crystal, symmetry, case, theory, electron affinity χ [eV]
Li4UO5, I4/m, "(110)-oriented surface, t_film = 18.9 Å", HSE06, 2.37
Ga4NP3, P3m1, "(11-20)-oriented surface, t_film = 9.2 Å", WC, 4.26